initially bare CoSi2(111), ending in a Si-Co-Si trilayer, after adsorbing 3.6 Br per nm², reaction 1/2 Br2(g) → Br(surface), 1.10 nm² cell by RPBE//r²SCAN+rVV10 (remark: not checked against measurements) -> mean reaction energy (from zero up to this coverage) -1.18 eV, mean reaction energy (from 0.9 per nm² up to this coverage) -1.17 eV
fluorinated m-ZrO<sub>2</sub>(001) [7.5 bridging F nm⁻², 5.6 O nm⁻² → 2 F each], reaction O(surface) + F2(g) → 2 F(surface) + 1/2 O2(g), 1.07 nm² surface cell by RPBE//r²SCAN+rVV10 (remark: not checked against measurements) -> mean reaction energy (from zero up to this coverage) -3.93 eV
originally adsorbate-free amorphous Al<sub>2</sub>O<sub>3</sub> following an uptake of 5.4 HCl per nm², reaction HCl(g) → HCl(surface, split or whole), 1.11 nm² surface cell by RPBE//r²SCAN+rVV10 (remark: not checked against measurements; a rebuilt layer, which a real surface needn't reach; one patch of a glass that a learned potential made) -> mean reaction energy (from 2.7 per nm² up to this coverage) -0.37 eV
initially bare (110) surface of rutile GeO<sub>2</sub> after exchanging 1.9 oxygen atoms per square nanometer for 2 fluorine atoms apiece, reaction O(surface) + 2 HF(g) → 2 F(surface) + H2O(g), 1.07 nm² surface cell by r²SCAN+rVV10 (remark: not checked against measurements; sensitive to the slab's thickness) -> mean reaction energy (from zero up to this coverage) -1.69 eV, mean reaction energy (from 0.9 per nm² up to this coverage) -1.70 eV
Al(100) + 0.8 S/nm² (adsorbed on the bare surface), reaction 1/2 S2(g) → S(surface), 1.27 nm² surface cell by rev-vdW-DF2//r²SCAN+rVV10 (remark: r2SCAN+rVV10 missed its lab check) -> mean reaction energy (from zero up to this coverage) -2.47 eV
initially bare GaAs(110), after adsorbing 3.0 Br per nm², reaction HBr(g) → Br(surface) + 1/2 H2(g), 1.35 nm² cell by RPBE//r²SCAN+rVV10 (remark: r2SCAN+rVV10 missed its lab check on metals; a rebuilt layer, which a real surface needn't reach) -> mean reaction energy (from zero up to this coverage) -0.75 eV
hexagonal La<sub>2</sub>O<sub>3</sub>(0001) + 3.3 HBr/nm² (adsorbed on the bare surface), reaction HBr(g) → HBr(surface, split or whole), 1.20 nm² surface cell by RPBE//r²SCAN+rVV10 (remark: not checked against measurements; a rebuilt layer, which a real surface needn't reach) -> mean reaction energy (from zero up to this coverage) -1.64 eV, mean reaction energy (from 1.7 per nm² up to this coverage) -1.89 eV
OH-capped Si(111) with 7.8 OH per nm² swapped for Cl (one OH on every top Si before exchange), reaction OH(surface) + HCl(g) → Cl(surface) + H2O(g), 1.15 nm² surface cell by RPBE//r²SCAN+rVV10 (remark: r2SCAN+rVV10 missed its lab check on metals) -> mean reaction energy (from zero up to this coverage) -0.08 eV, mean reaction energy (from 5.2 per nm² up to this coverage) -0.03 eV
rearranged form of bare β-Si3N4(0001), after adsorbing 18.7 H per nm², reaction 1/2 H2(g) → H(surface), 1.50 nm² cell by RPBE//r²SCAN+rVV10 (remark: not checked against measurements; a rebuilt layer, which a real surface needn't reach; its edge-sharing tetrahedra may be unusually reactive) -> mean reaction energy (from zero up to this coverage) -0.58 eV, mean reaction energy (from 12.0 per nm² up to this coverage) 0.26 eV
H/GaN(10-10) with 6.1 H atoms nm⁻² adsorbed on the originally clean surface, reaction 1/2 H2(g) → H(surface), 0.99 nm² surface cell by RPBE//r²SCAN+rVV10 (remark: not checked against measurements) -> mean reaction energy (from zero up to this coverage) -0.79 eV, mean reaction energy (from 4.1 per nm² up to this coverage) -0.70 eV
tetragonal SrTiO<sub>3</sub>(001) with a TiO<sub>2</sub> top layer, originally bare, after O-to-F substitution of 2.5 O per nm² at 2 F per replaced O, reaction O(surface) + 2 HF(g) → 2 F(surface) + H2O(g), 1.21 nm² surface cell by r²SCAN+rVV10 (remark: not checked against measurements) -> mean reaction energy (from zero up to this coverage) -2.55 eV, mean reaction energy (from 0.8 per nm² up to this coverage) -2.52 eV
initially bare 4H-SiC(11-20), after adsorbing 11.2 Cl per nm², reaction Cl(g) → Cl(surface), 1.07 nm² cell by rev-vdW-DF2//r²SCAN+rVV10 (remark: r2SCAN+rVV10 missed its lab check on metals; a rebuilt layer, which a real surface needn't reach) -> mean reaction energy (from zero up to this coverage) -3.29 eV
initially bare Au(111), after adsorbing 20.6 Cl per nm², reaction 1/2 Cl2(g) → Cl(surface), 0.87 nm² cell by RPBE//r²SCAN+rVV10 (remark: r2SCAN+rVV10 missed its lab check; a lower structure may exist; a rebuilt layer, which a real surface needn't reach) -> mean reaction energy (from zero up to this coverage) -0.26 eV, mean reaction energy (from 13.7 per nm² up to this coverage) -0.08 eV
Ag(111) + 1.2 S/nm² (adsorbed on the bare surface), reaction 1/2 S2(g) → S(surface), 0.86 nm² surface cell by r²SCAN+rVV10 (remark: this method missed its lab check) -> mean reaction energy (from zero up to this coverage) -1.50 eV
hydroxylated bixbyite Y<sub>2</sub>O<sub>3</sub>(111) (3.1 bridging OH nm⁻²) after exchange of 1.0 OH nm⁻² for Br, reaction OH(surface) + 1/2 Br2(g) → Br(surface) + 1/2 O2(g) + 1/2 H2(g), 1.94 nm² surface cell by rev-vdW-DF2//r²SCAN+rVV10 (remark: not checked against measurements) -> mean reaction energy (from zero up to this coverage) 0.90 eV
initially bare cubic TaN(100), after replacing 5.2 N per nm² by 3 Cl each, reaction N(surface) + 3/2 Cl2(g) → 3 Cl(surface) + 1/2 N2(g), 0.77 nm² cell by r²SCAN+rVV10 (remark: not checked against measurements; a rebuilt layer, which a real surface needn't reach; r2SCAN+rVV10's magnetism here may be an artefact; the slab may be too thin; the starting surface has a lower form) -> mean reaction energy (from zero up to this coverage) -5.23 eV
Cl/ZrN(100) with 9.5 Cl atoms nm⁻² adsorbed on the originally clean surface, reaction Cl(g) → Cl(surface), 0.84 nm² surface cell by rev-vdW-DF2//r²SCAN+rVV10 (remark: not checked against measurements) -> mean reaction energy (from zero up to this coverage) -4.03 eV
rearranged form of α-cristobalite SiO2(101) with NH2, after replacing 2.5 NH2 per nm² by F, reaction NH2(surface) + HF(g) → F(surface) + NH3(g), 1.63 nm² cell by rev-vdW-DF2//r²SCAN+rVV10 (remark: not checked against measurements; the surface is metastable, as it has a lower form) -> mean reaction energy (from zero up to this coverage) -0.76 eV, mean reaction energy (from 1.2 per nm² up to this coverage) -0.76 eV
diamond(100)-(2×1), with one H on each dimer atom, after adsorbing 1.0 HF per nm², reaction HF(g) → HF(surface, split or whole), 1.01 nm² cell by HSE06//r²SCAN+rVV10 (remark: r2SCAN+rVV10 missed its lab check on metals; a rebuilt layer, which a real surface needn't reach) -> mean reaction energy (from zero up to this coverage) 1.29 eV
Rh(111) + 24.1 F/nm² (adsorbed on the bare surface), reaction HF(g) → F(surface) + 1/2 H2(g), 0.75 nm² surface cell by rev-vdW-DF2//r²SCAN+rVV10 (remark: r2SCAN+rVV10 missed its lab check; a rebuilt layer, which a real surface needn't reach; r2SCAN+rVV10's magnetism here may be an artefact) -> mean reaction energy (from zero up to this coverage) 0.61 eV
rearranged model of OH-containing a-Ta<sub>2</sub>O<sub>5</sub> with HCl adsorbed at an areal density of 6.3 nm⁻², reaction HCl(g) → HCl(surface, split or whole), 1.27 nm² surface cell by HSE06//r²SCAN+rVV10 (remark: not checked against measurements; a rebuilt layer, which a real surface needn't reach; one patch of a glass that a learned potential made; the starting surface has a lower form) -> mean reaction energy (from zero up to this coverage) -0.64 eV, mean reaction energy (from 4.7 per nm² up to this coverage) -0.33 eV
rearranged form of bare C54-TiSi2(001), after adsorbing 7.7 Br per nm², reaction HBr(g) → Br(surface) + 1/2 H2(g), 1.57 nm² cell by RPBE//r²SCAN+rVV10 (remark: not checked against measurements; a rebuilt layer, which a real surface needn't reach) -> mean reaction energy (from zero up to this coverage) -1.04 eV
initially bare rutile SnO2(110), after replacing 0.8 O per nm² by S, reaction O(surface) + H2S(g) → S(surface) + H2O(g), 1.29 nm² surface cell by HSE06//r²SCAN+rVV10 (remark: not checked against measurements; sensitive to the slab's thickness) -> mean reaction energy (from zero up to this coverage) -0.76 eV
Nb(110) + 6.5 N/nm² (adsorbed on the bare surface), reaction NH3(g) → N(surface) + 3/2 H2(g), 0.92 nm² surface cell by r²SCAN+rVV10 (remark: this method missed its lab check; a rebuilt layer, which a real surface needn't reach) -> mean reaction energy (from zero up to this coverage) -1.95 eV